DFT results

formula	space group	case	functional	result
GaLuRb2Cl6	R-3	-	DFT-PBEsol	highest zone-centre vibration of the computed cell 274.5 cm⁻¹
stannite SnHgCu2Se4	I-42m	-	DFT-PBEsol	highest zone-centre vibration of the computed cell 224.3 cm⁻¹
AlGaSrTe2S2	Pnc2	-	r²SCAN+D3(BJ)-ATM	highest zone-centre vibration of the computed cell 446.8 cm⁻¹; energy of mixing from SrGaAlTe4 and SrGaAlS4 in the P4/nbm structure 52.52 meV/atom
ordered P2Se0.75S0.25	P1	-	HSE06+D3(BJ)	highest zone-centre vibration of the computed cell 522.8 cm⁻¹; energy of mixing from P2Se and P2S in the C2/m structure 0.355 meV/atom
lead zirconate	P2_1/m	-	DFT-r2SCAN	highest zone-centre vibration of the computed cell 651.5 cm⁻¹
ScGe2SbSeS4	Cm	-	DFT-HSE06	highest zone-centre vibration of the computed cell 328.8 cm⁻¹
Pb4Ni	Fmmm	-	PET-OMat-S (machine-learned potential)	highest zone-centre vibration of the computed cell 133.0 cm⁻¹
ZrHf2S6	P-31m	-	r²SCAN+D3(BJ)	highest zone-centre vibration of the computed cell 334.4 cm⁻¹; energy of mixing from HfS2 and ZrS2 in the P-3m1 structure 0.687 meV/atom
Li3AgGe2O6	P21	-	DFT-r2SCAN	highest zone-centre vibration of the computed cell 826.8 cm⁻¹
CdCu2GeS2Te2	Fmm2	-	DFT-r2SCAN	highest zone-centre vibration of the computed cell 311.8 cm⁻¹
NiCaSi2	C2/m	-	MACE-MPA-0 (machine-learned potential)	highest zone-centre vibration of the computed cell 366.0 cm⁻¹
Cd4SbAsI2	I-4	-	DFT-r2SCAN	highest zone-centre vibration of the computed cell 231.8 cm⁻¹; energy of mixing from Cd2AsI and Cd2SbI in the I-42d structure 1.818 meV/atom
MnSnBr6	R-3	-	DFT-PBEsol	highest zone-centre vibration of the computed cell 194.7 cm⁻¹; largest spin moment on one atom 4.242 μB
ZnAgCsSe2	I-4m2	-	HSE03+SOC	highest zone-centre vibration of the computed cell 174.7 cm⁻¹
ordered Ba0.5Ca1.5La	P4/mmm	-	PET-OMat-S (machine-learned potential)	highest zone-centre vibration of the computed cell 154.3 cm⁻¹
PdRb2Te2	Immm	-	DFT-PBEsol	highest zone-centre vibration of the computed cell 201.8 cm⁻¹
Tl2SrP2	C2/m	-	PET-MAD-S 1.6 (machine-learned potential)	highest zone-centre vibration of the computed cell 266.5 cm⁻¹
Ga2CoSe4	I-42m	on the lattice of MnGa2Se4	DFT-r2SCAN	highest zone-centre vibration of the computed cell 283.0 cm⁻¹; largest spin moment on one atom 2.417 μB
ZrMnCu2Se4	Amm2	on the lattice of Cu2MnZrS4	DFT-PBEsol	highest zone-centre vibration of the computed cell 323.3 cm⁻¹; largest spin moment on one atom 3.654 μB
PbK2I4	C2/m	-	AM05	highest zone-centre vibration of the computed cell 111.2 cm⁻¹
K2SiF2Cl4	C2/m	-	SevenNet-0 (machine-learned potential)	highest zone-centre vibration of the computed cell 927.1 cm⁻¹
calcium thioaluminate	Cccm	-	DFT-r2SCAN	highest zone-centre vibration of the computed cell 525.4 cm⁻¹
Hg2Mg2TeSe3	Fmm2	-	DFT-HSE06	highest zone-centre vibration of the computed cell 275.6 cm⁻¹; energy of mixing from MgHgTe2 and MgHgSe2 in the P-4m2 structure 7.999 meV/atom
InAlSi2O7	C2	-	DFT-r2SCAN	highest zone-centre vibration of the computed cell 1093 cm⁻¹; energy of mixing from In2Si2O7 and Al2Si2O7 in the C2/m structure -7.619 meV/atom